Formula & Case & Functional & Result \\
\hline
Cl-terminated Si(001)-(2×1) under −3.0% biaxial strain & reaction GeH4(g) + Cl* → H* + GeH3Cl(g) (exchange with a surface group; the two bonds swap partners) at a surface Si atom, 2.22 nm² surface cell & r2SCAN+rVV10 & TS distance between the H and Si atoms that become bonded 1.58 angstrom; TS distance between the Ge and Cl atoms that become bonded 2.56 angstrom; transition-state interatomic distance of the H–Ge bond broken in the reaction 1.89 angstrom; transition-state interatomic distance of the Si–Cl bond broken in the reaction 2.40 angstrom; lower bound on the imaginary frequency of the transition state 300 cm^-1 \\
otherwise clean Si(001)-2×1, with one Ge atom just under the site & reaction SiH2* → SiH* + H* (decomposition of an adsorbed fragment; the group's H moves to a surface Si atom that is bonded to its site) bridging neighbouring atoms of two dimers in one row (Si and Si), 2.36 nm² cell & r2SCAN+rVV10 & TS distance between the H and Si atoms that become bonded 1.67 angstrom; transition-state interatomic distance of the Si–H bond broken in the reaction 1.86 angstrom; lower bound on the imaginary frequency of the transition state 296 cm^-1 \\